First-principles data

Within r²SCAN, Mg5IrPt4 in P4/mmm is found to have an ε_2 at 0.5 eV excluding the intraband (Drude) term of 97, an ε_2 at 0.75 eV excluding the intraband (Drude) term of 49, an ε_2 at 1 eV excluding the intraband (Drude) term of 35, an ε_2 at 1.25 eV excluding the intraband (Drude) term of 27, an ε_2 at 1.5 eV excluding the intraband (Drude) term of 23 and an ε_2 at 2 eV excluding the intraband (Drude) term of 16. SnPaRbS4 in Imma was studied in r2SCAN+rVV10, where its Pa–S nearest-neighbor distance equals 2.57 Å, its Sn–S nearest-neighbor distance equals 2.85 Å and its Rb–S nearest-neighbor distance equals 3.13 Å.